* hafnium zirconium platinum sulfide (HfZrPtS₆) (Cm): optB88-vdW (remark: doubtful: it includes the strain energy of another functional's geometry) enthalpy of formation -1.40 eV/atom